Simulation summary

Compound; Space group; System; Theory; Nearest-neighbor distance averaged over all atoms [Å]; z_max − z_min of the slab's atomic positions [Å]; Minimum interatomic distance [Å]
(11-20) WCo surface; P-6m2; 5.4 Å thick layer; DFT (PBEsol); 2.447; 3.688; 2.411